Relaxed structures from a DFT study of Te on P's site at the P core of the 90° Shockley partial in InP (F-43m)

They can include metastable forms and reference structures, such as a clean host or a free molecule. Learned potentials proposed many of the starting structures, and made any amorphous part.

The defect in the dipole's cell (In288P287Te, charge +1), relaxed in r2SCAN:
576
Lattice="20.4103 -20.5032 0.021 22.9027 20.5032 -0.0398 0 0 16.707" pbc="T T T"
P 11.421 -10.66 0.024
P 21.136 -7.263 0.002
P 28.302 -7.273 0.001
In 30.704 -6.455 0.027
In 8.952 -6.358 0.018
In 23.544 -6.405 0
P 30.79 -3.887 0.021
P 37.695 -3.931 0.001
P 8.851 -3.807 0.015
P 23.689 -3.841 -0.004
In 3.965 -2.975 0.006
In 18.923 -2.987 -0.002
P 19.355 -0.453 -0.008
In 1.11 0.428 0.003
In 8.183 0.407 0.034
P 36.909 2.934 0.014
P 22.047 2.989 -0.005
P 29.398 2.97 0.005
In 17.37 3.901 -0.006
In 24.446 3.874 0.012
In 39.319 3.858 -0.021
P 17.439 6.444 0.003
P 24.595 6.427 -0.002
In 19.826 7.285 -0.004
In 27.003 7.305 0.025
In 34.324 7.265 -0.003
P 12.649 9.786 -0.015
P 19.84 9.835 0.003
P 27.049 9.853 0.001
In 15.04 10.623 0.031
In 22.233 10.699 -0.008
In 29.474 10.698 0.013
P 22.182 13.255 -0.015
P 29.441 13.256 -0.014
In 17.392 14.023 -0.004
In 24.586 14.11 -0.021
In 19.642 17.492 -0.031
P 3.532 -0.439 0.066
In 31.875 3.805 0.135
P 31.893 6.373 0.05
P 15.006 13.173 0.087
In 14.539 0.592 0.194
In 33.189 -3.096 0.29
P 33.934 -0.62 0.904
In 12.05 0.595 1.462
P 36.006 -0.629 1.744
P 12.752 -3.717 1.928
In 12.674 -6.293 2.03
P 30.054 -0.506 2.002
In 25.373 0.446 2
In 40.851 0.449 2.042
P 11.421 3.038 2.012
In 6.756 3.895 2.03
In 13.782 3.939 2.044
In 9.065 7.276 2.028
In 23.226 17.514 2.049
P 22.842 20.059 2.047
P 17.636 -17.506 2.097
In 20.046 -16.646 2.098
P 19.917 -14.093 2.094
P 27.083 -14.062 2.066
In 15.04 -13.261 2.099
In 22.324 -13.241 2.091
P 15.039 -10.683 2.094
P 22.287 -10.684 2.088
P 29.449 -10.685 2.076
In 31.86 -9.912 2.088
In 10.218 -9.754 2.118
In 17.468 -9.822 2.095
In 24.686 -9.825 2.088
P 31.849 -7.372 2.096
P 17.517 -7.256 2.099
P 24.72 -7.269 2.085
P 10.232 -7.172 2.103
In 19.943 -6.405 2.092
In 27.119 -6.432 2.085
P 27.226 -3.87 2.076
P 5.222 -3.811 2.106
P 20.096 -3.844 2.096
In 29.621 -3.051 2.094
In 36.518 -3.143 2.103
In 22.518 -2.971 2.08
In 7.646 -2.91 2.141
In 15.277 -2.927 2.059
P 15.901 -0.441 2.116
P 22.94 -0.429 2.058
In 4.784 0.432 2.131
In 18.27 0.425 2.108
P 4.393 2.977 2.07
P 18.495 2.982 2.084
P 25.701 2.994 2.065
In 35.556 3.728 2.084
In 28.151 3.833 2.107
In 20.88 3.859 2.09
P 35.514 6.322 2.071
P 21 6.414 2.086
P 28.241 6.399 2.085
P 13.839 6.472 2.079
In 16.241 7.263 2.092
In 23.395 7.289 2.088
In 30.674 7.253 2.142
P 16.244 9.808 2.114
P 23.434 9.846 2.084
P 30.707 9.829 2.099
In 18.633 10.663 2.092
In 25.839 10.715 2.089
P 18.585 13.215 2.094
P 25.81 13.271 2.074
In 20.97 14.088 2.076
In 28.227 14.135 2.078
P 20.839 16.643 2.059
In 34.227 -6.546 2.222
P 7.236 -0.374 2.252
P 33.04 2.884 2.257
P 34.17 -4.005 2.411
In 32.354 0.414 2.652
P 12.315 -0.418 3.853
In 28.827 0.419 4.033
In 37.088 0.427 3.995
In 11.643 -2.882 4.087
P 26.444 -0.444 4.128
P 39.564 -0.437 4.058
P 14.914 2.971 4.118
P 7.874 3.104 4.141
In 39.296 3.842 4.132
In 10.264 3.936 4.111
P 10.256 6.478 4.118
P 24.437 16.655 4.143
In 19.64 17.527 4.134
P 21.235 -17.519 4.182
In 23.635 -16.66 4.184
P 16.281 -14.103 4.18
P 23.509 -14.107 4.179
In 25.904 -13.254 4.172
In 18.704 -13.245 4.179
P 11.423 -10.675 4.195
P 18.678 -10.686 4.177
P 25.855 -10.701 4.174
In 28.252 -9.88 4.168
In 13.839 -9.762 4.172
In 21.093 -9.832 4.176
P 21.139 -7.273 4.174
P 28.249 -7.336 4.173
P 13.861 -7.18 4.151
In 30.661 -6.603 4.185
In 16.312 -6.363 4.182
In 23.543 -6.408 4.171
In 9.031 -6.23 4.194
P 30.645 -4.076 4.163
P 37.706 -3.904 4.204
P 16.429 -3.801 4.189
P 23.683 -3.85 4.165
P 9.065 -3.627 4.199
In 3.939 -2.986 4.185
In 18.895 -2.966 4.177
In 26.086 -2.993 4.16
P 3.538 -0.445 4.175
P 19.357 -0.434 4.234
In 1.137 0.434 4.152
In 14.71 0.4 4.192
In 21.781 0.437 4.176
P 29.366 2.938 4.184
P 22.079 2.988 4.165
P 36.854 2.971 4.152
In 17.297 3.832 4.161
In 24.49 3.862 4.155
P 17.404 6.391 4.179
P 24.613 6.423 4.165
P 31.883 6.355 4.245
In 34.316 7.245 4.164
In 12.653 7.281 4.168
In 19.795 7.254 4.172
In 27.027 7.293 4.168
P 12.644 9.82 4.173
P 19.824 9.809 4.177
P 27.079 9.858 4.166
In 15.05 10.61 4.211
In 22.217 10.683 4.171
In 29.5 10.743 4.176
P 22.173 13.239 4.164
P 29.509 13.321 4.16
In 17.395 14.042 4.188
In 24.572 14.104 4.158
In 31.857 3.779 4.337
P 15.028 13.151 4.264
In 8.358 0.587 4.381
In 32.929 -3.13 4.488
P 32.252 -0.637 5.129
In 10.843 0.588 5.652
P 30.171 -0.641 5.945
P 36.121 -0.502 6.139
In 40.822 0.433 6.148
In 29.582 -3.139 6.233
In 25.348 0.46 6.237
P 11.428 3.036 6.176
In 20.868 3.845 6.24
In 13.817 3.854 6.223
In 28.12 3.86 6.215
P 13.834 6.411 6.239
In 9.066 7.27 6.22
In 23.393 7.276 6.247
In 25.837 10.698 6.247
P 25.8 13.253 6.242
In 20.97 14.096 6.249
In 28.216 14.112 6.241
P 20.834 16.655 6.226
In 23.222 17.526 6.228
P 22.85 20.075 6.194
P 17.609 -17.517 6.259
In 20.028 -16.66 6.266
P 19.906 -14.103 6.27
P 27.082 -14.068 6.274
In 22.315 -13.252 6.268
In 15.08 -13.217 6.268
P 15.055 -10.653 6.256
P 22.278 -10.693 6.267
P 29.45 -10.685 6.259
In 31.855 -9.89 6.285
In 10.22 -9.759 6.28
In 17.483 -9.812 6.263
In 24.677 -9.834 6.258
P 17.53 -7.254 6.256
P 24.705 -7.279 6.262
P 31.85 -7.349 6.292
P 10.232 -7.176 6.278
In 27.107 -6.46 6.263
In 19.953 -6.405 6.26
In 12.672 -6.296 6.263
P 27.189 -3.903 6.258
P 5.202 -3.841 6.263
P 20.102 -3.849 6.254
P 12.739 -3.714 6.268
In 36.51 -3.052 6.276
In 22.523 -2.98 6.255
In 7.613 -2.917 6.264
In 15.244 -2.912 6.299
P 6.991 -0.432 6.314
P 22.948 -0.44 6.259
In 4.623 0.425 6.298
In 18.109 0.431 6.304
P 4.383 2.982 6.258
P 18.471 2.977 6.252
P 25.684 3.005 6.251
In 35.645 3.849 6.278
In 6.757 3.885 6.257
P 20.994 6.404 6.256
P 28.231 6.419 6.261
P 35.562 6.408 6.253
In 16.226 7.244 6.27
In 30.661 7.277 6.3
P 16.241 9.794 6.297
P 23.43 9.833 6.254
P 30.702 9.846 6.27
In 18.631 10.649 6.266
P 18.593 13.201 6.267
In 34.237 -6.535 6.367
P 15.652 -0.376 6.415
P 33.222 2.941 6.436
P 34.193 -3.988 6.484
In 33.845 0.462 6.824
P 10.572 -0.435 8.028
P 26.634 -0.443 8.25
In 29.111 0.419 8.178
In 37.364 0.399 8.17
In 25.895 -13.206 8.346
P 25.872 -10.656 8.348
In 28.277 -9.83 8.344
P 13.894 -7.226 8.327
In 16.335 -6.394 8.349
P 30.795 -3.892 8.342
P 16.48 -3.841 8.344
P 23.69 -3.842 8.347
In 18.922 -2.988 8.347
In 26.095 -2.978 8.339
In 11.27 -2.9 8.259
P 19.352 -0.453 8.341
P 39.748 -0.454 8.281
In 21.749 0.438 8.319
P 36.9 2.936 8.332
P 7.932 2.981 8.323
P 22.044 2.989 8.334
P 29.406 2.965 8.267
P 14.997 3.104 8.335
In 10.291 3.891 8.275
In 17.369 3.901 8.348
In 24.443 3.874 8.312
In 39.312 3.858 8.32
P 10.254 6.439 8.301
P 24.594 6.426 8.343
In 12.655 7.243 8.325
In 19.826 7.285 8.347
In 27.004 7.301 8.331
In 34.323 7.264 8.345
P 12.648 9.786 8.339
P 27.05 9.85 8.343
In 22.232 10.699 8.343
P 22.182 13.255 8.338
P 29.441 13.254 8.339
In 17.391 14.025 8.35
In 24.586 14.111 8.333
P 24.455 16.665 8.316
In 19.641 17.493 8.322
P 21.22 -17.521 8.357
In 23.618 -16.659 8.361
P 16.287 -14.088 8.36
P 23.512 -14.1 8.356
In 18.709 -13.234 8.36
P 11.42 -10.661 8.375
P 18.678 -10.675 8.357
In 13.849 -9.793 8.352
In 21.093 -9.824 8.355
P 21.136 -7.263 8.355
P 28.302 -7.274 8.352
In 30.706 -6.459 8.369
In 8.952 -6.359 8.368
In 23.544 -6.406 8.352
P 37.694 -3.929 8.353
P 8.851 -3.807 8.368
In 3.965 -2.975 8.36
P 3.532 -0.439 8.42
In 1.109 0.428 8.356
In 8.183 0.407 8.388
P 17.439 6.444 8.357
P 31.892 6.371 8.384
P 19.84 9.835 8.357
In 15.04 10.622 8.384
In 29.474 10.696 8.359
P 15.007 13.173 8.44
In 14.539 0.592 8.548
In 31.883 3.803 8.465
In 33.189 -3.093 8.64
P 33.929 -0.615 9.26
In 12.051 0.595 9.816
P 36.003 -0.625 10.098
In 28.027 3.902 10.204
P 12.752 -3.715 10.281
P 30.082 -0.546 10.321
In 25.359 0.431 10.311
P 17.63 -17.505 10.442
In 20.043 -16.646 10.448
P 19.916 -14.094 10.445
P 27.082 -14.062 10.419
In 22.323 -13.243 10.444
P 15.042 -10.68 10.446
P 22.286 -10.686 10.44
P 29.448 -10.684 10.429
In 31.859 -9.91 10.441
In 17.47 -9.82 10.447
In 24.685 -9.829 10.44
P 31.847 -7.369 10.445
P 24.718 -7.272 10.438
In 19.942 -6.406 10.444
In 27.118 -6.438 10.436
In 12.675 -6.291 10.382
P 27.223 -3.875 10.427
P 20.091 -3.845 10.447
In 29.633 -3.099 10.424
In 22.511 -2.974 10.427
In 15.278 -2.926 10.411
P 22.926 -0.43 10.404
In 40.852 0.45 10.392
P 4.391 2.977 10.424
P 11.422 3.038 10.366
P 18.5 2.982 10.436
P 25.65 2.987 10.398
In 35.601 3.732 10.417
In 6.755 3.894 10.384
In 13.783 3.94 10.399
In 20.886 3.858 10.435
P 35.521 6.327 10.421
P 21 6.413 10.438
P 28.235 6.43 10.42
P 13.84 6.473 10.434
In 9.065 7.276 10.382
In 16.242 7.262 10.446
In 23.393 7.289 10.43
P 23.434 9.845 10.435
P 30.707 9.829 10.45
In 18.633 10.662 10.446
In 25.842 10.708 10.435
P 18.585 13.215 10.447
P 25.811 13.266 10.426
In 20.97 14.087 10.43
In 28.228 14.133 10.431
P 20.838 16.643 10.411
In 23.226 17.514 10.403
P 22.842 20.059 10.4
In 15.048 -13.256 10.45
In 10.22 -9.75 10.465
P 17.517 -7.255 10.452
P 10.232 -7.168 10.455
P 5.222 -3.813 10.46
In 36.517 -3.14 10.456
In 7.646 -2.911 10.494
P 15.902 -0.44 10.469
In 4.783 0.432 10.484
In 18.272 0.426 10.459
In 30.688 7.254 10.466
P 16.244 9.808 10.468
In 34.226 -6.548 10.574
P 7.236 -0.375 10.606
P 33.09 2.875 10.58
P 34.17 -4.006 10.759
In 32.361 0.413 11.024
P 12.317 -0.418 12.207
In 37.096 0.428 12.345
In 11.644 -2.881 12.441
P 39.569 -0.437 12.41
In 28.772 0.111 12.365
P 21.231 -17.518 12.534
In 23.632 -16.66 12.537
P 16.283 -14.102 12.534
P 23.508 -14.107 12.532
In 25.903 -13.255 12.525
In 18.706 -13.246 12.532
P 18.677 -10.687 12.531
P 25.854 -10.702 12.527
P 11.436 -10.644 12.549
In 28.251 -9.88 12.522
In 21.091 -9.837 12.529
In 13.853 -9.746 12.526
P 21.131 -7.279 12.527
P 28.249 -7.336 12.527
P 13.866 -7.169 12.505
In 30.663 -6.609 12.54
In 16.317 -6.358 12.536
In 23.534 -6.423 12.524
In 9.031 -6.23 12.548
P 30.647 -4.081 12.52
P 23.658 -3.866 12.518
P 16.431 -3.796 12.543
In 3.939 -2.987 12.538
In 18.895 -2.964 12.531
In 26.058 -3.038 12.514
P 26.352 -0.481 12.477
P 3.538 -0.446 12.528
In 1.136 0.435 12.504
In 14.712 0.4 12.546
In 21.781 0.437 12.529
Te 29.406 2.93 12.538
P 14.919 2.972 12.472
P 22.078 2.988 12.518
P 36.866 2.973 12.506
P 7.874 3.104 12.495
In 17.304 3.831 12.515
In 39.307 3.843 12.485
In 10.264 3.937 12.465
In 24.481 3.877 12.508
P 17.406 6.39 12.533
P 24.605 6.43 12.518
P 10.256 6.479 12.472
In 12.652 7.283 12.521
In 19.797 7.253 12.526
In 27.014 7.293 12.517
In 34.359 7.289 12.517
P 12.642 9.823 12.527
P 19.826 9.807 12.53
P 27.08 9.856 12.518
In 22.218 10.681 12.524
In 29.502 10.742 12.529
P 22.174 13.237 12.517
P 29.509 13.319 12.513
In 17.394 14.042 12.541
In 24.574 14.099 12.511
P 24.437 16.652 12.496
In 19.641 17.526 12.487
P 37.705 -3.904 12.556
P 9.065 -3.627 12.553
P 19.357 -0.432 12.587
P 31.915 6.424 12.599
In 15.049 10.611 12.564
P 15.027 13.152 12.617
In 8.358 0.587 12.734
In 32.191 3.9 12.708
In 32.934 -3.138 12.837
P 32.251 -0.64 13.488
In 10.843 0.588 14.005
P 30.182 -0.665 14.331
P 36.134 -0.505 14.49
In 40.824 0.434 14.502
P 11.429 3.036 14.528
P 22.851 20.074 14.547
P 17.608 -17.517 14.618
In 20.028 -16.66 14.621
P 19.906 -14.103 14.624
P 27.082 -14.068 14.627
In 22.315 -13.252 14.622
In 15.092 -13.21 14.624
P 22.277 -10.694 14.621
P 29.45 -10.684 14.613
P 15.059 -10.647 14.611
In 31.854 -9.887 14.641
In 10.223 -9.752 14.64
In 17.487 -9.809 14.618
In 24.677 -9.836 14.613
P 17.53 -7.251 14.61
P 24.704 -7.281 14.616
P 10.232 -7.171 14.634
In 27.107 -6.463 14.619
In 19.953 -6.405 14.616
In 12.674 -6.292 14.618
P 27.189 -3.905 14.614
P 5.202 -3.842 14.617
P 20.099 -3.849 14.609
P 12.741 -3.711 14.623
In 29.593 -3.17 14.609
In 36.512 -3.056 14.63
In 22.518 -2.982 14.614
In 7.613 -2.918 14.618
P 22.939 -0.439 14.617
In 25.34 0.45 14.626
P 4.382 2.982 14.611
P 18.477 2.977 14.608
P 25.64 3.004 14.622
In 20.877 3.844 14.602
In 6.756 3.885 14.61
In 13.818 3.855 14.575
P 13.834 6.411 14.591
P 20.995 6.403 14.612
P 35.573 6.416 14.61
P 28.226 6.466 14.631
In 16.226 7.244 14.623
In 9.066 7.271 14.573
In 23.392 7.276 14.612
P 16.241 9.794 14.65
P 23.431 9.832 14.61
P 30.703 9.851 14.627
In 18.631 10.648 14.619
In 25.839 10.692 14.605
P 18.593 13.2 14.619
P 25.802 13.248 14.596
In 20.971 14.095 14.602
In 28.217 14.111 14.595
P 20.835 16.654 14.579
In 23.223 17.525 14.581
P 31.847 -7.345 14.653
In 34.237 -6.535 14.721
In 15.246 -2.91 14.654
P 6.991 -0.432 14.668
In 4.623 0.425 14.651
In 18.113 0.432 14.661
In 35.708 3.859 14.657
In 30.677 7.285 14.683
P 34.193 -3.987 14.839
P 15.656 -0.375 14.77
P 33.287 2.95 14.844
In 28.003 3.949 14.818
In 33.862 0.447 15.178
P 10.572 -0.435 16.381
In 37.369 0.399 16.528
In 11.27 -2.9 16.614
P 39.752 -0.455 16.635
P 26.632 -0.442 16.623
In 29.1 0.429 16.558
In 10.291 3.892 16.628
P 21.22 -17.521 16.712
In 23.618 -16.659 16.715
P 16.289 -14.088 16.718
P 23.512 -14.1 16.711
In 18.711 -13.234 16.715
In 25.896 -13.206 16.7
P 18.678 -10.674 16.712
P 25.872 -10.656 16.703
In 13.849 -9.792 16.707
In 21.093 -9.824 16.709
In 28.277 -9.829 16.699
P 13.895 -7.226 16.682
In 16.335 -6.393 16.704
P 16.481 -3.841 16.699
In 26.095 -2.978 16.698
In 21.752 0.439 16.687
P 7.931 2.981 16.676
P 14.998 3.104 16.687
P 10.254 6.439 16.654
In 12.655 7.243 16.678
P 24.455 16.665 16.668
